Calculated properties

PBEsol predicts that W substituting for V in alpha-Cu3V2O8 (P-1) (1 in 4) has a ΔE_sub of 0.43 eV.

AM05 gives WIr2Co (Ama2) a total magnetic moment per atom of 0.01 μ_B/atom.